DFT results

Crystal	Symmetry	Method	Mean atomic volume [Å^3/atom]
BaAu2SnS4	Pban, No. 50	DFT (r2SCAN)	27.4